Calculated properties

## dissociative ionization of gaseous YO(OH) to YO⁺ + OH + 2e⁻ by electron impact
r2SCAN-D4//ωB97X-D3(BJ) results
remark: not checked against measurements
thermochemical threshold E$_{th}$(0 K): 10.61 eV

## the reaction Al(N(CH3)2)* → Al* + N(CH3)2* on Al/Ir-terminated IrAl(110)
harmonic transition-state theory on rev-vdW-DF2 results
remark: this method missed its lab check on barriers
log10(k$_1$/s⁻¹), forward step, T = 200 °C: -2.2
log10(k$_1$/s⁻¹), forward step, T = 300 °C: 0.2
log10(k$_1$/s⁻¹), forward step, T = 400 °C: 1.8
log10 of the reverse rate constant in s⁻¹ at 300 °C, per site at unit coverages: 9.1

## reaction AlCpI* → Al(Cp)* + I* on Al/Co-terminated CoAl(110)
optB88-vdW//rev-vdW-DF2 results
remark: the same calculation in rev-vdW-DF2 missed its lab check; close to its periodic image, so may depend on the cell's size; an earlier saddle may be higher
E$_a$ from the adsorbed reactant: 0.36 eV

## the reaction IrCl(CO)3(g) + 1/4 N2H4(g) → Ir(s) + 3 CO(g) + 1/4 N2(g) + HCl(g)
CCSD(T) with measured sublimation enthalpies results
298 K reaction enthalpy: 1.04 eV

## 4H-silicon carbide (space group P6$_3$mc), O$_{i}$–O$_{i}$ center, 4H, q = +1, S = 1/2, approx. Cs point group
hybrid DFT (HSE06) results
remark: this charge is never the stable one
total spin-up minus spin-down population of the C atoms: 0.85 electrons
total spin-up minus spin-down population of the O atoms: 0.07 electrons
total spin-up minus spin-down population of the Si atoms: 0.08 electrons

## rearranged form of bare monoclinic HfO2(001), after replacing 5.7 O per nm² by 2 F each, removal of one surface atom as HfF4(g), 1.05 nm² cell
RPBE//r2SCAN+rVV10 results
remark: not checked against measurements; an upper bound
lowest-energy removal cost among the sites examined, any ligands taken off the surface: 2.07 eV

## gas-phase reaction CdCl → Cd + Cl
ωB97M(2)//PBE0-D3(BJ) results
bond dissociation enthalpy (BDE) at 298 K: 188.7 kJ mol⁻¹

## gas-phase reaction CoCp(CO)(NH3) → CoCp(CO) + NH3
a collision-limit estimate on ωB97M-V//PBE0-D3(BJ) results
remark: not checked against measurements; a ground state's spin is unsure
log10 k$_∞$ (s⁻¹), upper bound, 200 °C: 10.7
log10 k$_∞$ (s⁻¹), upper bound, 300 °C: 11.6
log10 k$_∞$ (s⁻¹), upper bound, 400 °C: 12.3

## bare a-InGaZnO$_4$ surface, Ga atom (in C4H10Ga; bonded to 2 C, and to 2 O of the surface) of reacted GaEt3 (split into C4H10Ga (on O) and C2H5 (on Ga)), coverage 0.86 × 10¹⁴ cm⁻²
HSE06 ΔSCF on r2SCAN+rVV10 geometries results
remark: its lab check passed, but had no case like this; one small patch, and a learned potential made the glass; other products may be lower
Ga 2p3/2 binding energy shift relative to the substrate peak: -0.96 eV

## O$_2$ interstitial in amorphous In-Ga oxide with a cation ratio of In:Ga = 1:2
HISS results
remark: a learned potential made the glass; not checked against measurements, and a related check on crystals missed
standard deviation of the transition level ε(0/-2) over void-adjacent sites: 0.21 eV
standard deviation of the transition level ε(0/-1) over void-adjacent sites: 0.36 eV
standard deviation of the transition level ε(-1/-2) over void-adjacent sites: 0.24 eV

## gas-phase dissociative attachment (e + ZrF$_3$(NH$_2$) → NH$_2$⁻ + ZrF$_3$)
r2SCAN-D4//ωB97X-D3(BJ) results
remark: not checked against measurements
thermochemical threshold E$_{th}$(0 K): 3.66 eV

## the gas-phase dissociative electron attachment e⁻ + PtI2 → PtI + I⁻
B2GP-PLYP-D3(BJ)//ωB97X-D3(BJ) results
remark: not checked against measurements
thermochemical threshold E$_{th}$(0 K): -0.31 eV

## Ru interstitial in a-InGaZnO$_4$, charge state q = +4, arithmetic mean over cells
DFT (r2SCAN) results
remark: a learned potential made the glass
Bader charge of Ru at the highest-energy point of the migration path: 1.67 e
transition-state total magnetic moment for migration: 2 Bohr magnetons
shortest interatomic distance to Ru at the migration transition state: 1.81 Å
deformation energy of the glass at the diffusion transition state: 9.51 eV

## otherwise H-covered Si(110), reaction SiCl2(g) → SiCl2* (addition to dangling bonds; the Si atom bridges the two sites) at two bonded surface atoms (bare Si and bare Si), 1.25 nm² cell
RPBE//r2SCAN+rVV10 results
remark: not checked against measurements
reaction energy from separated reactants to product: -1.46 eV

## amorphous oxide with a metal composition of In:Ga:Zn = 5:1:6, In atom (bonded to 5 O; 3.79 Å from the defect) at interstitial H (charge +1; as a hydroxyl; nearest metals Zn at 2.6 Å, Ga at 2.7 Å, Zn at 2.8 Å, Zn at 2.8 Å and In at 2.9 Å)
DFT (r2SCAN) results
remark: not checked against measurements; a learned potential made the glass; without the cell's charged background, about 0.2 eV higher per unit of positive charge; with the core hole its sign may differ
In 1s binding energy shift without final-state effects, relative to the In average in the defect-free film: 0.15 eV
defect-induced initial-state shift in the In 1s binding energy of the same atom: 0.00 eV

## gas-phase dissociative electron attachment e⁻ + PH2(OSiMe3) → PH2 + OSiMe3⁻
r2SCAN-D4//ωB97X-D3(BJ) results
remark: not checked against measurements
thermochemical threshold E$_{th}$(0 K): 0.89 eV